- Nb2Pt [P4/nmm]: HSEsol calculated energy band gap 0.0 eV [measured: Nb2Pt (P42/mnm): band gap 0 eV (a metal, no gap)]
- MgGa2Se2Te2 [C2], +2% biaxial strain in the (100) plane: HSE06 calculated energy band gap 2.2 eV
- Mg2TiO4 [P-3m1]: RS-DDH calculated energy band gap 7.2 eV
- CaZnSi [Cmcm]: vdW-DF3-opt1 calculated energy band gap 0.0 eV
- Y2S2Te [Immm]: PBEsol calculated energy band gap 1.7 eV
- CdZn3S3Te [P3m1], +1.5% uniaxial strain along [1-100]: PBEsol+U calculated energy band gap 0.2 eV
- Si5GeP8 [Cc]: rev-vdW-DF2 calculated energy band gap 0.6 eV
- P4Te3 [R-3m]: HSEsol calculated energy band gap 0.0 eV